Crystal & Symmetry & Case & Theory & Remark & Result \\
\hline
Na2Fe2OSe2 & I4/mmm & - & HSE06 hybrid DFT & - & magnetization M 1.14 μB per atom \\
Zr-Co-Cu compound Zr$_{3}$Co$_{2}$Cu$_{3}$ & P$\bar{6}$2m, No. 189 & (10$\bar{1}$0)-oriented surface, 11.3 Å thick film & r2SCAN meta-GGA & - & work function Φ 3.69 eV \\
X1-Lu$_{2}$SiO$_{5}$ & - & H$_{O}$ defect (site 2 of 5), on 1 of 20 sublattice sites & vdW-DF & doubtful: it includes the strain energy of another functional's geometry & substitutional energy 6.61 eV \\
MoRh3Zn2 & P4/mmm & (101) surface, 8.2 Å film & r2SCAN+SOC & - & work function Φ 4.30 eV \\